1. MgGeP2 in Pca21: r²SCAN theoretical density 2.99 g cm⁻³, decomposition energy ΔEd (compound minus competing phases) 6 meV atom⁻¹, atomization energy per atom 3.49 eV/atom [lab value: MgGeP2 (sphalerite, F-43m): density 2.92 g/cm³ (298 K, X-ray)]
2. TiPbBa2O6 in Pc, no. 7: r²SCAN theoretical density 7.23 g cm⁻³, decomposition energy ΔEd (compound minus competing phases) 19 meV atom⁻¹, atomization energy per atom 5.50 eV/atom
3. Ir4Fe in I4/m, no. 87: r²SCAN theoretical density 19.76 g cm⁻³, decomposition energy ΔEd (compound minus competing phases) 19 meV atom⁻¹, atomization energy per atom 6.71 eV/atom, total DOS at the Fermi energy 0.74 per eV per atom
4. Mn6C3Sb2 in P42/m, no. 84: r²SCAN theoretical density 6.84 g cm⁻³, decomposition energy ΔEd (compound minus competing phases) 90 meV atom⁻¹, atomization energy per atom 4.34 eV/atom, total DOS at the Fermi energy 0.26 per eV per atom